First-principles data

With r2SCAN ΔSCF on r2SCAN+rVV10 geometries, we obtain for a surface Zn atom (bonded to 3 O, and to O of the adsorbate; 0.7 Å below the adsorbate-free surface's top heavy atom; one of 3 alike) beside reacted Si(OEt)4 (split into C6H15O3Si (on O and Zn) and C2H5O (on Zn)) on pristine surface of amorphous InGaZnO4 (adsorption density 0.86 nm⁻²) (remark: its lab check passed, but had no case like this; one small patch, and a learned potential made the glass; other products may be lower) a zinc 2p3/2 core-electron binding energy shift (ΔCEBE) from the same level in the substrate of 0.45 eV, an initial-state Zn 2p3/2 chemical shift referenced to the substrate signal of 0.11 eV and a ΔBE_final(Zn 2p3/2) vs. substrate peak of 0.34 eV.